Formula  Space group  Case  Functional  Remark  Result
SbVO4  I41md  neutral V vacancy, 24-atom cell  r2SCAN+D3(BJ)  -  M_tot per cell 3 Bohr magnetons; maximum site-projected spin moment 0.895 Bohr magnetons
Ta₂W₃C₅  Amm2, no. 38  -  DFT (LDA)  -  electronic DOS in a window of about ±0.4 eV centered on the Fermi energy 0.498 states/eV per atom
Hf₃S₄Te₂  C2/m, no. 12  -  rVV10  -  mean atomic volume 27 Å^3/atom
B7P3As2Sb2  R3m  Te substituting for Sb (site 2 of 2), 1 in 8  DFT-r2SCAN  -  lattice parameter along the a axis 3.407 Å; unit cell dimension c 58.62 Å; average distance from the dopant site to its 4 nearest neighbors 2.196 Å; volume change per atom -0.061 %
Nb₂TiVO₈  Imm2, no. 44  substitutional N impurity at the O site (site 1 of 4), 1 in 24  DFT-r2SCAN  -  ΔE_sub 3.1 eV
LiTl₂TiCl₆(10-10) slab  P-3m1, no. 164  11.9 Å film  DFT-HSE06  -  maximum site-projected spin moment 0.856 Bohr magnetons
wurtzite-stannite MgCu₂SiS₄  -  substitutional Re impurity at the Cu site, 1 in 8  DFT (LDA)  doubtful: differences from other cells or methods may come from unequal k-meshes, smearings or other settings  maximum site-projected spin moment 1.113 Bohr magnetons
GeTeSe  P2₁/c, no. 14  -  rev-vdW-DF2  -  formation energy from the elements -0.1 eV/atom